Computed values

Q: What does rev-vdW-DF2 give for Ge4S2SeTe (space group Pm)?
A: The shortest distance from S to its first shell of neighbours is 2.420 Å and the longest distance from S to its first shell of neighbours is 2.509 Å.

Q: What does PBE+D3(BJ) give for HfSSe (space group P2/m)?
A: The shortest distance from S to its first shell of neighbours is 2.539 Å and the longest distance from S to its first shell of neighbours is 2.544 Å.

Q: What does PBE+D3(BJ) give for Hf2ZrTiS8 (space group P2/m)?
A: The shortest distance from S to its first shell of neighbours is 2.447 Å and the longest distance from S to its first shell of neighbours is 2.544 Å.

Task: estimate the r²SCAN+D3(BJ) result for PbHgS2 (space group R3m) (at 6 GPa) (remark: doubtful).
Answer: shortest distance from S to its first shell of neighbours 2.684 Å and longest distance from S to its first shell of neighbours 2.900 Å

Q: What does PBE give for In4S5Se (space group C2)?
A: The shortest distance from S to its first shell of neighbours is 2.573 Å and the longest distance from S to its first shell of neighbours is 2.793 Å.

Q: What does rev-vdW-DF2 give for Pb4S2SeTe (space group Pm)?
A: The shortest distance from S to its first shell of neighbours is 2.867 Å and the longest distance from S to its first shell of neighbours is 3.277 Å.

Task: estimate the rev-vdW-DF2 result for Ge8SSe3Te4 (space group Pm).
Answer: shortest distance from S to its first shell of neighbours 2.416 Å and longest distance from S to its first shell of neighbours 2.558 Å

Q: What does r2SCAN give for Pb2SSe (space group C2/m)?
A: The shortest distance from S to its first shell of neighbours is 2.999 Å and the longest distance from S to its first shell of neighbours is 3.022 Å.

Q: What does PBE+D3(BJ) give for WMoS2Se2 (space group Pm)?
A: The shortest distance from S to its first shell of neighbours is 2.402 Å and the longest distance from S to its first shell of neighbours is 2.408 Å.

Task: estimate the PBE result for HgMnS2 (space group Cm).
Answer: shortest distance from S to its first shell of neighbours 2.384 Å and longest distance from S to its first shell of neighbours 2.577 Å

Task: estimate the r2SCAN result for In2GaAlS5O (space group Cm).
Answer: shortest distance from S to its first shell of neighbours 2.253 Å and longest distance from S to its first shell of neighbours 2.796 Å

Q: What does r2SCAN give for CdSbS2Br (space group C2/m)?
A: The shortest distance from S to its first shell of neighbours is 2.480 Å and the longest distance from S to its first shell of neighbours is 3.000 Å.

Q: What does rev-vdW-DF2 give for Ge8SSe7 (space group Pm)?
A: The shortest distance from S to its first shell of neighbours is 2.442 Å and the longest distance from S to its first shell of neighbours is 2.511 Å.

Q: What does rVV10 give for VFeP2S6 (space group C2)?
A: The shortest distance from S to its first shell of neighbours is 2.048 Å and the longest distance from S to its first shell of neighbours is 2.081 Å.

Q: What does PBE+D3(BJ) give for SnMoS4 (space group Cm)?
A: The shortest distance from S to its first shell of neighbours is 2.376 Å and the longest distance from S to its first shell of neighbours is 2.662 Å.

Task: estimate the PBEsol result for Mg5HgSTe2Se3 (space group Cm).
Answer: shortest distance from S to its first shell of neighbours 2.496 Å and longest distance from S to its first shell of neighbours 2.509 Å

Task: estimate the PBE result for Sc2MnS4Cl2 (space group I4/mmm) (under +1.5% shear between [110] and [001]).
Answer: shortest distance from S to its first shell of neighbours 2.290 Å

Q: What does PBE+D3(BJ) give for Sb2S3 (space group C2/m)?
A: The shortest distance from S to its first shell of neighbours is 2.488 Å and the longest distance from S to its first shell of neighbours is 2.674 Å.

Task: estimate the rev-vdW-DF2 result for Pd2Se3S (space group Pc).
Answer: shortest distance from S to its first shell of neighbours 2.285 Å and longest distance from S to its first shell of neighbours 2.380 Å

Task: estimate the r2SCAN result for Ti5S8 (space group C2/m).
Answer: shortest distance from S to its first shell of neighbours 2.380 Å and longest distance from S to its first shell of neighbours 2.492 Å

Task: estimate the PBEsol result for a sheet of GeSSe (+0.8% biaxial strain in its plane).
Answer: shortest distance from S to its first shell of neighbours 2.443 Å and longest distance from S to its first shell of neighbours 2.443 Å

Q: What does PBE+D3(BJ) give for WMo3S5Se3 (space group Pm)?
A: The shortest distance from S to its first shell of neighbours is 2.394 Å and the longest distance from S to its first shell of neighbours is 2.413 Å.

Task: estimate the PBEsol result for InAuS3 (space group Cc).
Answer: shortest distance from S to its first shell of neighbours 2.345 Å and longest distance from S to its first shell of neighbours 2.634 Å

Task: estimate the PBE+D3(BJ) result for HfZrS4 (space group P2/m).
Answer: shortest distance from S to its first shell of neighbours 2.534 Å and longest distance from S to its first shell of neighbours 2.557 Å

Q: What does rev-vdW-DF2 give for WMo3S4Se4 (space group Pm)?
A: The shortest distance from S to its first shell of neighbours is 2.411 Å and the longest distance from S to its first shell of neighbours is 2.424 Å.

Task: estimate the PBE+D3(BJ) result for W2SSe3 (space group P2/m).
Answer: shortest distance from S to its first shell of neighbours 2.405 Å and longest distance from S to its first shell of neighbours 2.413 Å

Task: estimate the PBE+D3(BJ) result for SnSSe (space group Cm).
Answer: shortest distance from S to its first shell of neighbours 2.597 Å and longest distance from S to its first shell of neighbours 2.617 Å

Task: estimate the PBE+D3(BJ) result for In4S3Te3 (space group Cm).
Answer: shortest distance from S to its first shell of neighbours 2.472 Å and longest distance from S to its first shell of neighbours 2.714 Å

Q: What does PBE+D3(BJ) give for W4S3Se5 (space group Pm)?
A: The shortest distance from S to its first shell of neighbours is 2.404 Å and the longest distance from S to its first shell of neighbours is 2.416 Å.

Q: What does PBE+D3(BJ) give for TaMo3S6Se2 (space group Pm)?
A: The shortest distance from S to its first shell of neighbours is 2.404 Å and the longest distance from S to its first shell of neighbours is 2.433 Å.

Task: estimate the PBE+D3(BJ) result for NbW3S7Se (space group Pm).
Answer: shortest distance from S to its first shell of neighbours 2.404 Å and longest distance from S to its first shell of neighbours 2.455 Å

Q: What does r2SCAN give for Sn4Se5S3 (space group Cm)?
A: The shortest distance from S to its first shell of neighbours is 2.592 Å and the longest distance from S to its first shell of neighbours is 2.605 Å.